Calculated properties

Formula & Space group & System & Method & Remark & Result \\
\hline
Sn2Si3C4Ge & P3m1 & - & rSCAN & - & density of states N(E) averaged over approximately E$_{F}$ ± 0.2 eV 0.152 states/eV per atom \\
MnFe2Ni3 & P4/mmm & - & GGA-PBE & - & density of states N(E) averaged over approximately E$_{F}$ ± 0.2 eV 1.045 states/eV per atom; spin polarization near E$_{F}$ 12.74 %; maximum local spin moment 2.656 μB \\
ZrNb$_{3}$Al$_{2}$C$_{2}$ & P3m1, No. 156 & at 6 GPa & SCAN & - & density of states N(E) averaged over approximately E$_{F}$ ± 0.2 eV 0.355 states/eV per atom \\
HfZr$_{3}$Si$_{4}$ & Pm, No. 6 & [100]–[010] shear strain: +3.6% & vdW-DF-cx & - & density of states N(E) averaged over approximately E$_{F}$ ± 0.2 eV 0.255 states/eV per atom; strain-induced change in total energy 5.766 meV/atom; shearing stress 2.945 GPa \\
TlAuS$_{2}$ & P6$_{3}$/mmc, No. 194 & - & AM05 & - & density of states N(E) averaged over approximately E$_{F}$ ± 0.2 eV 0.681 states/eV per atom \\
NiAg3 & I4/mmm & - & LDA & doubtful & density of states N(E) averaged over approximately E$_{F}$ ± 0.2 eV 0.459 states/eV per atom \\
GeC$_{3}$Si$_{6}$ & Cm, No. 8 & - & GGA-PBE & - & density of states N(E) averaged over approximately E$_{F}$ ± 0.2 eV 0.123 states/eV per atom \\
PdCuSn$_{8}$ & C222, No. 21 & at the lattice parameters of PdAuSn$_{8}$ & LDA & - & density of states N(E) averaged over approximately E$_{F}$ ± 0.2 eV 0.428 states/eV per atom \\
CoZnTe$_{2}$ & P$\bar{3}$m1, No. 164 & uniaxial [11$\bar{2}$0] strain of -1.5% & rSCAN & - & density of states N(E) averaged over approximately E$_{F}$ ± 0.2 eV 0.711 states/eV per atom; average electron speed at the Fermi level 4.217 10⁵ m/s \\
AlBNAs & R3m, No. 160 & - & LDA & - & density of states N(E) averaged over approximately E$_{F}$ ± 0.2 eV 0.145 states/eV per atom \\
KLaRu$_{2}$O$_{6}$ & Imm2, No. 44 & - & TPSS & - & density of states N(E) averaged over approximately E$_{F}$ ± 0.2 eV 0.312 states/eV per atom; spin polarization near E$_{F}$ -67.66 %; maximum local spin moment 1.358 μB \\
CaF2-type PtGa$_{2}$ & - & at the lattice parameters of AuGa$_{2}$ & rev-vdW-DF2 & - & density of states N(E) averaged over approximately E$_{F}$ ± 0.2 eV 0.459 states/eV per atom; average electron speed at the Fermi level 8.586 10⁵ m/s \\
TaWS$_{4}$ & P$\bar{6}$m2, No. 187 & at the lattice parameters of TaWSe$_{4}$ & LDA & - & density of states N(E) averaged over approximately E$_{F}$ ± 0.2 eV 0.423 states/eV per atom \\
CdHgAsCl & P3m1, No. 156 & at 1 GPa & GGA-PBE & - & density of states N(E) averaged over approximately E$_{F}$ ± 0.2 eV 0.165 states/eV per atom \\
AuSn$_{2}$ & Fm$\bar{3}$m, No. 225 & at the lattice parameters of IrSn$_{2}$ & r²SCAN & - & density of states N(E) averaged over approximately E$_{F}$ ± 0.2 eV 0.430 states/eV per atom; average electron speed at the Fermi level 10.61 10⁵ m/s \\
TiTaRuCu & F$\bar{4}$3m, No. 216 & at 4 GPa & optB88-vdW & - & density of states N(E) averaged over approximately E$_{F}$ ± 0.2 eV 0.809 states/eV per atom; average electron speed at the Fermi level 2.702 10⁵ m/s \\
PtCuSn2 & Pnnm & - & optB86b-vdW & - & density of states N(E) averaged over approximately E$_{F}$ ± 0.2 eV 0.387 states/eV per atom \\
Ni$_{2}$Al & P$\bar{3}$m1, No. 164 & - & GGA-PBE & - & density of states N(E) averaged over approximately E$_{F}$ ± 0.2 eV 0.529 states/eV per atom \\
NbReS$_{4}$ & P$\bar{6}$m2, No. 187 & at 1.5 GPa & LDA & - & density of states N(E) averaged over approximately E$_{F}$ ± 0.2 eV 0.741 states/eV per atom \\
Zr$_{2}$Ti$_{3}$N$_{5}$ & C2/m, No. 12 & uniaxial [001] strain of -1.2% & GGA-PBE & - & density of states N(E) averaged over approximately E$_{F}$ ± 0.2 eV 0.417 states/eV per atom; strain-induced change in total energy 1.697 meV/atom; σ (uniaxial, tension positive) -4.079 GPa \\
Ti$_{2}$CSi & R$\bar{3}$m, No. 166 & at 2 GPa & GGA-PBE & - & density of states N(E) averaged over approximately E$_{F}$ ± 0.2 eV 0.461 states/eV per atom \\
Ta$_{2}$NbWMo$_{2}$ & Cmm2, No. 35 & - & r²SCAN & - & density of states N(E) averaged over approximately E$_{F}$ ± 0.2 eV 0.683 states/eV per atom \\
RuAl$_{3}$ & Cmmm, No. 65 & at the lattice parameters of AgAl$_{3}$ & GGA-PBEsol & - & density of states N(E) averaged over approximately E$_{F}$ ± 0.2 eV 0.802 states/eV per atom; spin polarization near E$_{F}$ -16.34 %; maximum local spin moment 0.202 μB \\
CoTi & Pm$\bar{3}$m, No. 221 & - & GGA-PBE & - & density of states N(E) averaged over approximately E$_{F}$ ± 0.2 eV 0.876 states/eV per atom; average electron speed at the Fermi level 3.434 10⁵ m/s; maximum local spin moment 0.937 μB \\
O6 Ru1 Sn1 Sr2 & P4/mmm & - & GGA-PBEsol & - & density of states N(E) averaged over approximately E$_{F}$ ± 0.2 eV 0.385 states/eV per atom; spin polarization near E$_{F}$ 14.64 % \\
ZrNbB$_{4}$ & P6/mmm, No. 191 & at the lattice parameters of TiNbB$_{4}$ & GGA-PBEsol & - & density of states N(E) averaged over approximately E$_{F}$ ± 0.2 eV 0.199 states/eV per atom; G$_{H}$ 294.7 GPa; modulus of elasticity (Hill average) 705.9 GPa; elastic stiffness c11 764.4 GPa; elastic stiffness c12 152.8 GPa; elastic stiffness c13 256.6 GPa \\
Ni$_{3}$Cu$_{3}$Al$_{2}$ & R$\bar{3}$m, No. 166 & - & r²SCAN & - & density of states N(E) averaged over approximately E$_{F}$ ± 0.2 eV 0.505 states/eV per atom \\
NbTaC$_{2}$ & P4/mmm, No. 123 & at the lattice parameters of HfTaC$_{2}$ & LDA & - & density of states N(E) averaged over approximately E$_{F}$ ± 0.2 eV 0.345 states/eV per atom; average electron speed at the Fermi level 8.371 10⁵ m/s \\
RuWCN & P-6m2 & at 3 GPa & GGA-PBEsol & - & density of states N(E) averaged over approximately E$_{F}$ ± 0.2 eV 0.643 states/eV per atom \\
MgSnAs$_{2}$ & R3m, No. 160 & - & SCAN & doubtful & density of states N(E) averaged over approximately E$_{F}$ ± 0.2 eV 0.041 states/eV per atom \\
TaSe$_{2}$ (tantalum(IV) selenide) & P6$_{3}$/mmc, No. 194 & - & LDA & - & density of states N(E) averaged over approximately E$_{F}$ ± 0.2 eV 0.818 states/eV per atom \\
stannite copper manganese tin selenide & - & [001]–[100] shear strain: +1.8% & GGA-PBEsol & - & density of states N(E) averaged over approximately E$_{F}$ ± 0.2 eV 0.211 states/eV per atom; spin polarization near E$_{F}$ 9.44 %; maximum local spin moment 4.006 μB; strain-induced change in total energy 0.608 meV/atom; shearing stress 0.467 GPa \\